Within PBE, Co2NiSi6 (P-3m1) (+2.4% uniaxial strain along [0001]) is found to have an average DOS within approximately ±0.2 eV of the Fermi level of 0.244 states/eV per atom, an energy difference ΔE with respect to the unstrained lattice of 6.239 meV per atom and an axial stress under uniaxial loading (tensile positive) of 6.601 GPa. Within LDA, BaPbZr2O6 (P4/mmm) (-1% biaxial strain in the (001) plane) is found to have a cell volume per atom of 14 Å^3/atom. SnSi5C6 (P3m1) was studied in HSE03, where its calculated bandgap equals 1.3 eV. Au3CuSn4 (P2/m) (-0.8% biaxial strain in the (010) plane) was studied in r²SCAN, where its a equals 5.413 Å, its b equals 4.364 Å, its lattice parameter c equals 7.379 Å, its density equals 10.76 g/cm3, its mean nearest-neighbour (NN) spacing equals 2.732 Å and its shortest Sn–X distance (X in the first shell) equals 2.754 Å. KCu3MnS4 (P-43m) (-0.75% biaxial strain in the (001) plane) was studied in MACE-MPA-0 (machine-learned potential), where its cell volume per atom equals 21 Å^3/atom. Within SevenNet-0 (machine-learned potential), GaIn7N8 (Pmm2) is found to have an enthalpy of formation of 0.0 eV atom⁻¹. Within HSE06, Sr2ZrTiO6 (Pmm2) is found to have a calculated lowest direct bandgap of 4.429 eV. CuInSn2P4 (I-4) (+2.4% shear strain between [100] and [001]) was studied in PBEsol (remark: doubtful: the gap is so narrow that the bands may be crossed or inverted), where its calculated bandgap equals 0.1 eV. Within PET-MAD-S 1.6 (machine-learned potential), WMoN2 (C2/m) (+2.4% uniaxial strain along [010]) is found to have a cell volume per atom of 10 Å^3/atom. Within PBEsol, Al3PAsSb (P3m1) (on the lattice of Ga3PAsSb) is found to have a single-crystal elastic constant C33 of 139.4 GPa, a single-crystal elastic constant C44 of 31.35 GPa, a Voigt-Reuss-Hill Poisson ratio ν_VRH of 0.284, a longitudinal sound speed in the polycrystalline material of 5.786 km/s, a transverse acoustic velocity vT in polycrystalline form of 3.179 km/s and a θD from the mean sound velocity of 367.2 K. Within HSE06, ScInGaN3 (P3m1) is found to have a calculated lowest direct bandgap of 2.767 eV. In3Ge2 (C2/m) was studied in PBE, where its ⟨dNN⟩ (Ge site, 12-fold coordination) equals 3.241 Å.